Simulation summary

We ran revPBE on a (001)-oriented NbHf2N3 surface (Immm) (9.5-Å-thick slab) and found that its work function φ is 2.85 eV.
We ran LDA on the (010) surface of Mo2C (Pbcn) (9.0 Å film) and found that its work function φ is 4.47 eV. In the lab, Mo2C (phase not stated) shows a work function of 4.74 eV.
We ran WC on a (110)-oriented InLi3 surface (Fm-3m) (7.0-Å-thick slab) and found that its work function φ is 3.48 eV.
When the (100) surface of LaPd2Al2 (P4/nmm) (6.6 Å film) is calculated with PBEsol, the work function φ is 3.84 eV.
We ran vdW-DF-cx on the (100) surface of TiMoSi2 (P21/m) (9.7 Å film) and found that its work function φ is 4.08 eV.
When a (110)-oriented rocksalt LaSe surface (Fm-3m) (8.5-Å-thick slab) is calculated with r2SCAN, the work function φ is 2.35 eV.
When a (110)-oriented B2 AlFe surface (6.1-Å-thick slab) is calculated with PBE, the work function φ is 4.71 eV.
We ran PBE on a (101)-oriented ThCr2Si2-type Co2SrP2 surface (3.5-Å-thick slab) and found that its work function φ is 4.52 eV.
We ran r2SCAN on a (110)-oriented SrB6 surface (Pm-3m) (8.9-Å-thick slab) and found that its work function φ is 4.91 eV. As measured, SrB6 (Pm-3m) has a work function of 2.67 eV (Richardson constant 0.14 A/cm2K2).
When a (100)-oriented WGeSi surface (I4mm) (6.6-Å-thick slab) is calculated with LDA, the work function φ is 4.85 eV.
When a (11-20)-oriented MoHfN2 surface (P-6m2) (4.4-Å-thick slab) is calculated with PBEsol, the work function φ is 3.95 eV.
When a (111) slab of Ag3Mg (around 9 Å in thickness) is calculated with PBEsol, the work function φ is 4.39 eV.
When an ultrathin sheet of TiBr3 (R-3) (thickness 1 layer) is calculated with PBE+D3(BJ), the work function φ is 4.95 eV.
We ran revPBE on a (110)-oriented NiSi2 surface (Fm-3m) (11.5-Å-thick slab) and found that its work function φ is 4.41 eV. Experiment gives NiSi2 (Fm-3m) a work function of 5.03 eV.
We ran PBE+D3(BJ) on a substitutional In impurity at the Sn site in a sheet of SnO (In doping level: 5.56%) and found that its work function φ is 4.53 eV.
We ran PBEsol on a (100)-oriented Ag2SrAs2 surface (P4/nmm) (8.8-Å-thick slab) and found that its work function φ is 4.13 eV.